Computed values

## antifluorite dirubidium oxide
sX-LDA results
calculated lowest direct bandgap: 2.945 eV

## Li6PO5I in F-43m, +3% biaxial strain in the (001) plane
DFT-PBEsol results
calculated lowest direct bandgap: 5.047 eV

## weberite-type Ag₂Te₂O₇, +1.5% biaxial strain in the (001) plane
DFT-HSE06 results
remark: doubtful
calculated lowest direct bandgap: 0.534 eV

## Li2Ta2SeTe3 in P3m1, at 4 GPa
DFT-HSE06 results
calculated lowest direct bandgap: 1.332 eV

## VKN₂ in Fd3̄m, no. 227
DFT-HSE06 results
calculated lowest direct bandgap: 1.314 eV

## LiTaSe3 in R3c
QSGW results
calculated lowest direct bandgap: 1.362 eV

## Zr₃Br₂Cl₄ in P3m1, no. 156
optB88-vdW results
calculated lowest direct bandgap: 1.359 eV

## Li2BeSiTe4 in P1, +3% biaxial strain in the (001) plane
sX-LDA results
calculated lowest direct bandgap: 0.941 eV

## Al₃In₄Sb₇ in R3m, no. 160
DFT-HSE06 results
calculated lowest direct bandgap: 0.878 eV

## SrTa₂O₆ (strontium metatantalate) in P3̄1m, no. 162
MS0 results
calculated lowest direct bandgap: 4.787 eV
experimental value: SrTa2O6 (orthorhombic, Pnma): band gap 4.4 eV

## C6N4 in P-43m
HSE06+D3(BJ) results
calculated lowest direct bandgap: 5.480 eV
Voigt–Reuss–Hill shear modulus: 371.1 GPa
Young's modulus (Voigt–Reuss–Hill average): 821.2 GPa
ΔE relative to P21/c: -378.4 meV atom⁻¹
VRH Poisson's ratio: 0.106
isotropic aggregate VP: 15.83 km/s

## C₁₀H₆Se₂ in P1̄, no. 2, at 0.5 GPa
TPSSh results
calculated lowest direct bandgap: 3.038 eV